Simulation summary

[In(NO3)(H2O)5]2+ = [In(NO3)(OH)(H2O)4]+ + H+ (aqueous) (ligand, in any protonation state: nitrate) was studied in r2SCAN-D4/SMD//B3LYP-D4 with no outer waters and a literature proton hydration energy (remark: the same calculation in ωB97M-V/SMD missed its lab check; the method's mean absolute error on like measurements is 4.0 log units), where its ionisation constant pKa at 25 °C equals -0.1. A Ga atom (neighbours O at 1.85, 1.86, 1.86 and 1.87 Å; nearest metal Ga at 3.11 Å; 1.67 Å from the defect) at an O vacancy (charge +1; the missing O was bonded to 2 Ga and 1 Zn; nearest metals Ga at 1.7 Å, Ga at 2.5 Å, Zn at 2.8 Å, Ga at 3.4 Å and Ga at 3.6 Å) in amorphous Ga-Zn oxide (Ga:Zn = 5:1) was studied in LAK on r2SCAN geometries (remark: a learned potential made the glass; it may ionize in a larger cell; this form is never the stable one in HSE06), where its s-orbital spin population in the atom's PAW sphere equals 0.012 electrons, its n_p↑ − n_p↓ within the atomic PAW sphere equals 0.007 electrons and its spin-up minus spin-down d occupation in the atom's PAW sphere equals 0.000 electrons. Within RPBE//r2SCAN+rVV10, the etch step (*C)3SiH + HF(g) → (*C)2SiHF + *CH (HF breaking the Si-C back bond) on H-covered 4H-SiC(0001) with one adatom bound to each topmost Si (cell area 0.98 nm²) (remark: r2SCAN+rVV10 missed its lab check on barriers; on the hexagonally stacked one of this polytype's two terraces) is found to have an E(TS) − E(adsorbed reactants) of 2.56 eV, a transition-state energy relative to the separated reactants of 2.57 eV and a reverse activation barrier of 1.51 eV. Within DFT-r2SCAN, a Fe_i center in quartz (silica) [P3221, trigonal] (M_tot = 3 μ_B at q = -1, M_tot = 2 μ_B at q = -2, metastable state at q = -2) (remark: this method missed its lab check) is found to have a (−/2−) thermodynamic transition level above the valence band edge of 6.00 eV and a (−/2−) thermodynamic transition level below the conduction band edge of 0.61 eV.